DFT results

When the reaction O-H* + Ru(tmm)(CO)3 → O-Ru(CO)3(tmm·H)* (Ru(tmm)(CO)3 = tricarbonyl(trimethylenemethane)ruthenium) at a full inhibitor layer of (dimethylamino)dimethyl(octyl)silane (bound by SiMe2(nOct)(NMe2) + H* → SiC10H23* + C2H7N; 0.7 per nm²) on methyl-functionalized amorphous SiO₂ (model of SiOCH) with 2.8 Si-CH₃/nm² and 1.4 OH/nm² (1.45 nm² supercell, gas pressure 10 Pa) is calculated with transition-state theory on r²SCAN+rVV10 (remark: not checked against measurements; one patch of a glass that a learned potential made; the slab may have a lower form; with estimated vibrations), the log10 of the first-order pre-exponential factor for reaction of the adsorbed species in s⁻¹ at 250 °C is 13.1 and the decadic logarithm of the rate coefficient in s⁻¹ for reaction out of the adsorbed state at 250 °C is -11.9.